ScCoIn [Cmcm, #63] was studied in r2SCAN, where its spin-wave stiffness equals 670 meV Å² and its micromagnetic exchange stiffness equals 5.9 pJ/m.
Cs3NaCa2F9 [P-3m1] was studied in r2SCAN, where its spin-wave stiffness equals 475 meV Å² and its micromagnetic exchange stiffness equals 0.69 pJ/m.
Ag3Mg4F12 [Im-3, #204] was studied in r2SCAN, where its spin-wave stiffness equals 32 meV Å² and its micromagnetic exchange stiffness equals 0.05 pJ/m.
Ti3Ta2Co2 [C2/m, #12] was studied in r2SCAN, where its spin-wave stiffness equals 752 meV Å² and its micromagnetic exchange stiffness equals 1.6 pJ/m.
RuZn2 [I41/amd, #141] was studied in r2SCAN, where its spin-wave stiffness equals 682 meV Å² and its micromagnetic exchange stiffness equals 6.3 pJ/m.
Within r2SCAN, Ba3YIr2O9 [P-3m1, #164] is found to have a spin-wave stiffness of 332 meV Å² and a micromagnetic exchange stiffness of 1.9 pJ/m.
Ba2ScO4 [I4/mmm] was studied in r2SCAN, where its spin-wave stiffness equals 771 meV Å² and its micromagnetic exchange stiffness equals 2.7 pJ/m.
LiPdF6 [R-3, #148] was studied in r2SCAN, where its spin-wave stiffness equals 339 meV Å² and its micromagnetic exchange stiffness equals 1.5 pJ/m.